According to r²SCAN, PtHo4Si3 [Pmm2, no. 25] has a Drude plasma frequency calculated with r2SCAN of 2.78 eV, an electrical resistivity of a square nanowire 8 nm wide at 300 K (r2SCAN) of 45.5 uOhm cm, an electrical resistivity due to phonon scattering at 77 K, calculated with Ziman's formula and the r2SCAN functional of 9.27 uOhm cm, a r2SCAN Drude scattering time τ at 300 K of 11.2 fs, a phonon-limited temperature coefficient of resistivity α (300 K) of 0.366 % per K and a resistivity anisotropy ρ_max/ρ_min (r2SCAN) of 3.53.
According to HSE, GaInSeS2 [Cmc2_1, no. 36] has a Nv*K* for holes (HSE06) of 3.9, a hole mass mh along the lowest-mass direction with the HSE06 hybrid functional of 0.61 m₀, a HSE06 hole effective mass along the heaviest direction of 1.39 m₀, a minimum vertical separation between the two highest valence bands near the VBM (HSE06) of 0.06 eV, an assured p-type complexity factor at the HSE06 level of 3.2 and an assured HSE06 hole DOS effective mass of 2.05 m₀.
At the r²SCAN level, TiNb3C4 [Cmmm] shows a crystal density of 7.08 g cm⁻³, an energy relative to competing phases of 2 meV/atom, an atomisation energy per atom of 7.54 eV per atom and a density of states at the Fermi level of 0.36 per eV per atom.
According to r²SCAN, Zr2Sc6O [P-3m1, no. 164] has a cell volume per atom of 21.5 Å3/atom.